First-principles data

Q: What does optPBE-vdW give for rhombohedral InSTeY (R3m, No. 160) (remark: without LO-TO splitting)?
A: The highest zone-center phonon is 212 cm-1.